Computed values

As measured, bulk Ta2AlC (211 MAX phase, P63/mmc) has a band gap of 0 eV (a metal, no gap). At the r2SCAN meta-GGA level, the (10-10) surface of Ta2AlC MAX phase [P63/mmc] (13.3 Å film) shows a calculated band gap of 0.00 eV.
At the DFT (PBEsol) level, the (110) surface of ScVFe2 [P4/mmm] (8.2 Å film) shows a calculated band gap of 0.00 eV.
According to SCAN+rVV10, Ge2BiSb3Te8 [Cm] has a calculated band gap of 0.26 eV.
According to HSE06 hybrid DFT, Cs4Pb2Cl4IBr3 [Amm2] has a calculated band gap of 3.34 eV.
At the DFT (PBEsol) level, Ga5AlN3As3 (10-10) [P31m] (10.7 Å thick film) shows a calculated band gap of 0.15 eV.
According to HISS, MgCd3Se3Te (11-20) [P3m1] (10.9 Å thick film) has a calculated band gap of 2.46 eV.
According to HSE06 hybrid DFT, SrRh2Sn2 (100) [P4/nmm] (6.8 Å thick film) has a calculated band gap of 0.00 eV.
At the DFT (PBEsol) level, TiRh4Zn2Ga [P4/mmm] shows a calculated band gap of 0.00 eV.